Computed values

Within a calculation of effective masses (r2SCAN on HSE06's structure, without spin-orbit coupling), K₂ZnTiO₄ in Pca2₁, #29 is found to have an energy separation to the next band at the valence band maximum of 0.02 eV.
CdZn₂S₃ in Cc, #9 was studied in a calculation of effective masses (r2SCAN on HSE06's structure, without spin-orbit coupling), where its energy separation to the next band at the valence band maximum equals 0.00 eV.
TiGeTe₄ in Cmc2₁, #36 was studied in r²SCAN, where its energy separation to the next band at the valence band maximum equals 0.10 eV.
Ag₂SiS₃ in P2₁/c, #14 was studied in a calculation of effective masses (r2SCAN on HSE06's structure, without spin-orbit coupling), where its energy separation to the next band at the valence band maximum equals 0.00 eV.
Within a calculation of effective masses (r2SCAN on HSE06's structure, without spin-orbit coupling), Zn₂SnS₄ in I4̄2m, #121 is found to have an energy separation to the next band at the valence band maximum of 0.07 eV.